{"compound": "Sc2Mn2Ni3Rh", "space_group": "Fmmm", "method": "HSE06", "remark": "doubtful: the cell isn't fully relaxed", "calculated band gap [eV]": 0.0}
{"compound": "ordered Hg0.4Zn0.6Se0.8Te0.2", "space_group": "R3m", "system": "-1% biaxial strain parallel to (0001)", "method": "HSE06", "calculated band gap [eV]": 0.6}
{"compound": "NbMo7", "space_group": "Cmmm", "method": "HISS", "calculated band gap [eV]": 0.0}
{"compound": "ordered In0.2Ga0.6Al0.2Sb", "space_group": "R3m", "system": "+1% biaxial strain parallel to (0001)", "method": "r²SCAN", "remark": "doubtful: the gap is so narrow that the bands may be crossed or inverted", "calculated band gap [eV]": 0.1}
{"compound": "TaMo2Si2C5", "space_group": "P3m1", "method": "HSE06", "calculated band gap [eV]": 0.0}
{"compound": "Zn3Se2Te", "space_group": "P3m1", "method": "r²SCAN-L", "calculated band gap [eV]": 0.8}
{"compound": "InAl2NAs2", "space_group": "I-4m2", "system": "(001) biaxial strain, ε∥ = +3%, ε⊥ = 0", "method": "PBEsol", "calculated band gap [eV]": 0.0}
{"compound": "CaPb2SnTe4", "space_group": "P4/mmm", "method": "LDA", "calculated band gap [eV]": 0.6}
{"compound": "HgMg3TeSe3", "space_group": "R3m", "method": "PBEsol+D3(BJ)", "calculated band gap [eV]": 1.0}
{"compound": "Na3SeH", "space_group": "Pm-3m", "method": "r²SCANh", "calculated band gap [eV]": 4.2}
{"compound": "Ta2O5", "space_group": "Pmmn", "system": "-2% [001] uniaxial strain", "method": "SCAN+rVV10", "calculated band gap [eV]": 2.6, "measured": "unstrained Ta2O5 (phase not stated): band gap = 3.9 eV"}
{"compound": "CdAt2", "space_group": "P4_2/nmc", "method": "rVV10", "calculated band gap [eV]": 0.8}
{"compound": "SrBiAsO6", "space_group": "P312", "system": "-2.4% biaxial strain in the (0001) plane", "method": "PBEsol", "calculated band gap [eV]": 2.1}
{"compound": "ZrNi2Si2", "space_group": "Fmmm", "method": "PBEsol+DMFT", "calculated band gap [eV]": 0.0}
{"compound": "InGa2Al3Sb6", "space_group": "P3m1", "system": "+1% biaxial strain parallel to (11-20)", "method": "r²SCAN", "calculated band gap [eV]": 0.3}
{"compound": "GeSn2", "space_group": "P3m1", "system": "+1.5% [0001] uniaxial strain", "method": "vdW-DF-cx", "calculated band gap [eV]": 0.0}
{"compound": "Li5Cl4F", "space_group": "R-3m", "method": "HSE06", "calculated band gap [eV]": 7.0}
{"compound": "stannite Cu2CoSnSe4", "method": "PBEsol+DMFT", "calculated band gap [eV]": 0.0}
{"compound": "HfMoNiSi2", "space_group": "I-4m2", "system": "same cell size and shape as HfCoNiSi2", "method": "PBEsol", "calculated band gap [eV]": 0.0}
{"compound": "ordered Mg0.5Cd0.5PbAs2", "space_group": "I-4", "system": "same cell size and shape as MgCdPb2P4", "method": "HSEsol+SOC", "remark": "doubtful: the gap is so narrow that the bands may be crossed or inverted", "calculated band gap [eV]": 0.1}
{"compound": "pirquitasite (Ag2ZnSnS4)", "space_group": "I-4", "method": "r²SCAN+SOC", "calculated band gap [eV]": 0.9}
{"compound": "Sc2TiO5", "space_group": "Cmc2_1", "method": "HSE12", "calculated band gap [eV]": 5.5}
{"compound": "NaRbS", "space_group": "P42/mmc", "method": "DSH", "calculated band gap [eV]": 3.7}
{"compound": "Hg6ZnS2Se5", "space_group": "R3m", "method": "PBE0", "calculated band gap [eV]": 0.6}
{"compound": "ordered Ba0.5Sr0.5CaSn", "space_group": "Pmn2_1", "method": "HSE06", "calculated band gap [eV]": 0.6}
{"compound": "Mg3Sc4Rh", "space_group": "P4/mmm", "method": "HSE06", "calculated band gap [eV]": 0.0}
{"compound": "Ti6PdSb2", "space_group": "P-62m", "method": "HISS+SOC", "calculated band gap [eV]": 0.0}
{"compound": "Cs2K2Mg4SbAs3", "space_group": "I4mm", "system": "-0.75% biaxial strain in the (001) plane", "method": "HSE06", "calculated band gap [eV]": 1.6}
{"compound": "Nb4InGeN2", "space_group": "P-6m2", "method": "optB86b-vdW", "calculated band gap [eV]": 0.0}
{"compound": "ordered BeSn0.5Si0.5P2", "space_group": "I-4", "method": "HSE06", "calculated band gap [eV]": 1.6}
{"compound": "In4GaAsSb4", "space_group": "R3m", "system": "at 4.5 GPa", "method": "PBEsol", "calculated band gap [eV]": 0.0}
{"compound": "InSbS3", "space_group": "Cmc21", "method": "DD-r²SCANH+SOC", "calculated band gap [eV]": 1.2}